DFT-r2SCAN predicts that As on the O site (next to 5 Li and 1 Nb) in cation-ordered rock-salt Li3NbO4 (1-in-16 replacement) has a net spin magnetization integrated over the cell of 1 μB and a maximum site-projected spin moment of 0.439 μB. DFT-HSE06 predicts that the Co3Pt4Ni(100) surface (I4/mmm) (t_film = 7.5 Å) has an average DOS within approximately ±0.2 eV of the Fermi level of 0.283 states/eV per atom, a spin polarization near EF of -36.49 % and a maximum site-projected spin moment of 2.655 μB.